| Crystal | System | Theory | Remark | Si 2p XPS peak position in binding energy (4H-SiC VBM at zero, calibrated to one measured peak) [eV] |
|---|---|---|---|---|
| nitrided SiO2 on 4H-SiC(11-20) | mean line of the regular Si atoms inside the 4H-SiC in a stack | r²SCAN ΔSCF on HSE06 geometries | one small model of the interface | 99.61 |